DFT results

When triclinic C4H8N10O6 [P-1] is calculated with r2SCAN+rVV10, the electrons per atom (filled shells, C 2p) is 2.4, the band centre from the valence band top (filled shells, C 2p) is -5.60 eV, the electrons per atom (filled shells, H 1s) is 0.5, the band centre from the valence band top (filled shells, H 1s) is -7.43 eV, the electrons per atom (filled shells, O 2p) is 4.3 and the band centre from the valence band top (filled shells, O 2p) is -3.63 eV.
We ran r2SCAN meta-GGA on tetragonal Y2CuIn [P4/mmm] and found that its electrons per atom (filled shells, In 5p) is 2.4 and its band centre from the Fermi level (filled shells, In 5p) is -2.08 eV.
When orthorhombic Sr2Pd2Si [Fdd2] is calculated with r2SCAN meta-GGA, the electrons per atom (filled shells, Pd 4d) is 9.5, the band centre from the Fermi level (filled shells, Pd 4d) is -3.45 eV, the electrons per atom (filled shells, Si 3p) is 3.5 and the band centre from the Fermi level (filled shells, Si 3p) is -2.73 eV.
When GaSn2Ge [I-42d] is calculated with r2SCAN meta-GGA, the electrons per atom (filled shells, Ga 4s) is 1.2, the band centre from the Fermi level (filled shells, Ga 4s) is -6.23 eV, the electrons per atom (filled shells, Ga 4p) is 2.1, the band centre from the Fermi level (filled shells, Ga 4p) is -2.62 eV, the electrons per atom (filled shells, Sn 5s) is 1.3 and the band centre from the Fermi level (filled shells, Sn 5s) is -7.19 eV.
We ran r2SCAN meta-GGA on trigonal La2Cu7Al12 [P-3] and found that its electrons per atom (filled shells, Al 3p) is 2.3 and its band centre from the Fermi level (filled shells, Al 3p) is -3.60 eV.
When orthorhombic Ag2Ga3Sn [Cmcm] is calculated with r2SCAN meta-GGA, the electrons per atom (filled shells, Sn 5s) is 1.5, the band centre from the Fermi level (filled shells, Sn 5s) is -6.79 eV, the electrons per atom (filled shells, Sn 5p) is 2.4 and the band centre from the Fermi level (filled shells, Sn 5p) is -3.28 eV.
We ran r2SCAN meta-GGA on orthorhombic Ta3Ru2Pt [Pmma] and found that its electrons per atom (filled shells, Ta 5d) is 3.9, its band centre from the Fermi level (filled shells, Ta 5d) is -3.04 eV, its electrons per atom (filled shells, Ru 4d) is 7.3, its band centre from the Fermi level (filled shells, Ru 4d) is -3.06 eV, its electrons per atom (filled shells, Pt 5d) is 8.8 and its band centre from the Fermi level (filled shells, Pt 5d) is -4.56 eV.
We ran r2SCAN meta-GGA on tetragonal Na2CoH5 [P4/mmm] and found that its electrons per atom (filled shells, Co 3d) is 7.9, its band centre from the valence band top (filled shells, Co 3d) is -0.76 eV, its electrons per atom (filled shells, H 1s) is 1.3 and its band centre from the valence band top (filled shells, H 1s) is -2.68 eV.
We ran r2SCAN+rVV10 on C10H10FNO3S [P-1] and found that its electrons per atom (filled shells, C 2p) is 2.7, its band centre from the valence band top (filled shells, C 2p) is -5.32 eV, its electrons per atom (filled shells, H 1s) is 0.6, its band centre from the valence band top (filled shells, H 1s) is -5.79 eV, its electrons per atom (filled shells, O 2p) is 4.7 and its band centre from the valence band top (filled shells, O 2p) is -3.59 eV.
We ran r2SCAN meta-GGA on hexagonal Sc6IrSb2 [P-62m] and found that its electrons per atom (filled shells, Sb 5p) is 4.1 and its band centre from the Fermi level (filled shells, Sb 5p) is -3.37 eV.
When monoclinic Bi2CuTiO6 [P21/c] is calculated with r2SCAN+U, the electrons per atom (filled shells, Ti 3d) is 1.9, the band centre from the valence band top (filled shells, Ti 3d) is -3.68 eV, the electrons per atom (filled shells, O 2p) is 5.0 and the band centre from the valence band top (filled shells, O 2p) is -3.01 eV.
When AgZnInF6 [P-31c] is calculated with r2SCAN meta-GGA, the electrons per atom (filled shells, Ag 4d) is 10, the band centre from the valence band top (filled shells, Ag 4d) is -0.58 eV, the electrons per atom (filled shells, Zn 3d) is 10, the band centre from the valence band top (filled shells, Zn 3d) is -4.55 eV, the electrons per atom (filled shells, In 5s) is 0.4 and the band centre from the valence band top (filled shells, In 5s) is -6.64 eV.
We ran r2SCAN meta-GGA on Li3Nd3W2O12 [Ia-3d] and found that its electrons per atom (filled shells, Nd 5d) is 1.2, its band centre from the valence band top (filled shells, Nd 5d) is -2.39 eV, its electrons per atom (filled shells, W 5d) is 3.0, its band centre from the valence band top (filled shells, W 5d) is -3.81 eV, its electrons per atom (filled shells, O 2p) is 4.9 and its band centre from the valence band top (filled shells, O 2p) is -1.71 eV.
We ran r2SCAN meta-GGA on monoclinic La2Mg3Ag2 [C2/m] and found that its electrons per atom (filled shells, La 5d) is 2.7, its band centre from the Fermi level (filled shells, La 5d) is -1.47 eV, its electrons per atom (filled shells, La 4f) is 0.1, its band centre from the Fermi level (filled shells, La 4f) is -1.27 eV, its electrons per atom (filled shells, Ag 4d) is 9.8 and its band centre from the Fermi level (filled shells, Ag 4d) is -5.31 eV.
We ran r2SCAN meta-GGA on rhombohedral Co3NiSi4 [R3] and found that its electrons per atom (filled shells, Co 3d) is 8.1, its band centre from the Fermi level (filled shells, Co 3d) is -2.61 eV, its electrons per atom (filled shells, Ni 3d) is 8.9, its band centre from the Fermi level (filled shells, Ni 3d) is -3.31 eV, its electrons per atom (filled shells, Si 3p) is 2.9 and its band centre from the Fermi level (filled shells, Si 3p) is -5.88 eV.
We ran r2SCAN meta-GGA on orthorhombic BaCu3InS4 [Ama2] and found that its electrons per atom (filled shells, Ba 5p) is 6.0, its band centre from the valence band top (filled shells, Ba 5p) is -13.02 eV, its electrons per atom (filled shells, Cu 3d) is 9.8, its band centre from the valence band top (filled shells, Cu 3d) is -1.97 eV, its electrons per atom (filled shells, In 5s) is 1.0 and its band centre from the valence band top (filled shells, In 5s) is -7.29 eV.